With PET-OMat-S+D3(BJ) (machine-learned potential), we obtain for As3GaIn3Sb [Pmm2, No. 25] (+2% biaxial strain in the (001) plane, other dimensions held) a strain energy per atom of 7.845 meV/atom and an average in-plane stress (σ_xx + σ_yy)/2 (tensile > 0) of 2.098 GPa.
With DFT-PBEsol, we obtain for Cu6GaPb [Pmm2, No. 25] (-2% uniaxial strain along [100]) a distance from Ga to its farthest first-shell neighbor of 2.854 Å and an average Poisson strain of 0.944 %.